First-principles data

HSE06 run on Mg3TiCO3 (space group P4/mmm) finished: net moment = 0.00 μB/atom
optB86b-vdW run on SnGeF4 (space group P21) finished: energy of formation = -2.27 eV/atom
PBEsol run on Ti2HgC (space group P63/mmc) finished: logarithmic mean energy of the phonons that couple = 23.0 meV, product of λ and the phonons' mean square energy = 328 meV²
r2SCAN run on Sr2Pd2N (space group Pmmm) finished: energy of formation = -0.56 eV/atom
HSE06 with spin-orbit coupling run on Bi2ThB2O8 (space group R-3m) finished: calculated band gap = 3.83 eV
r2SCAN run on MgPd3PbSe2 (space group R-3m) finished: density = 8.29 g/cm³, cohesive energy = 3.67 eV/atom, states at Fermi level = 0.282 per eV per atom
r2SCAN run on Ti2NbP2H2 (space group R-3m) finished: volume = 12.1 Å³/atom
HSE06 run on Ta2O3F4 (space group P4/m) finished: calculated band gap = 5.41 eV